Calculated properties

According to HSE, delafossite copper indium oxide (+1.5% uniaxial strain along [11-20]) has a computed electronic band gap of 1.69 eV. At the HSE12s level, Ti₂Mo₂S₅Te₃ (P3m1, no. 156) (+1.5% uniaxial strain along [1-100]) shows a computed electronic band gap of 0.00 eV. According to HISS, CaRuIrAs2 (I-4m2) has a computed electronic band gap of 0.00 eV. At the M06-2X level, Ba2AgCuTe2F2 (P-4m2) (at 2 GPa) shows a computed electronic band gap of 5.12 eV. At the HISS level, NbTi₅C₆ (P-3m1, no. 164) (+3% uniaxial strain along [0001]) shows a computed electronic band gap of 0.00 eV. At the HSE level, Mg₂Si₂PSbAs₂ (C2, no. 5) (+3% biaxial strain in the (001) plane, other dimensions held) shows a computed electronic band gap of 1.55 eV. According to HISS, CuAgB₂S₂Se₂ (C2, no. 5) (-1.6% biaxial strain in the (010) plane) has a computed electronic band gap of 3.14 eV. At the optB88-vdW level, BeHg3Te3S (R3m) shows a computed electronic band gap of 0.24 eV. At the DFT-LDA level, Mn₃Pb (Pm-3m, no. 221) (remark: not the ground state) shows a computed electronic band gap of 0.00 eV. At the HSE level, WMoSi₃C₅ (R3m, no. 160) shows a computed electronic band gap of 0.00 eV. At the HSE level, chalcopyrite magnesium silicon nitride (+4.5% uniaxial strain along [110], other dimensions held) shows a computed electronic band gap of 4.74 eV. Measurements on unstrained MgSiN2 (Pna21) find a band gap of 5.6 eV (X-ray emission and absorption). At the HSE level, CrWSb₄ (I422, no. 97) shows a computed electronic band gap of 0.00 eV. At the MN15-L level, Nb₂Cr₃Mo (R-3m, no. 166) (+1% biaxial strain in the (0001) plane) shows a computed electronic band gap of 0.00 eV. At the PBEsol+DMFT level, Ba₃NiO₄ (R-3c, no. 167) (-1.2% uniaxial strain along [11-20]) (remark: doubtful: the differences between the cells may be largely numerical noise or rounding) shows a computed electronic band gap of 2.68 eV. According to LAK, RhPSe (P2₁3, no. 198) has a computed electronic band gap of 1.56 eV. At the PBEsol+D3 level, BaCaS₂ (R-3m, no. 166) shows a computed electronic band gap of 1.90 eV. At the GGA-PBEsol level, WMoPt₂Al₄ (Pmmm, no. 47) shows a computed electronic band gap of 0.00 eV. According to r2SCAN0, Sr₂CdSe₃ (Immm, no. 71) has a computed electronic band gap of 3.32 eV. According to r2SCAN+SOC, HgZn₂Sn₂Te₅ (Imm2, no. 44) has a computed electronic band gap of 0.00 eV. According to HSE, YScCuAg (F-43m) has a computed electronic band gap of 0.00 eV. According to rVV10, TlGaSSe (C2/m, no. 12) (+3% uniaxial strain along [100]) has a computed electronic band gap of 0.21 eV. According to HSE, RbSrSbCl₆ (P312, no. 149) (on the lattice of RbCaSbCl6) has a computed electronic band gap of 4.42 eV. According to PBEsol+DMFT, Nb2CuCS2 (P3m1) (-1.5% biaxial strain in the (11-20) plane, other dimensions held) has a computed electronic band gap of 0.00 eV. At the TPSS level, SrClBr (P4/nmm, no. 129) shows a computed electronic band gap of 4.71 eV.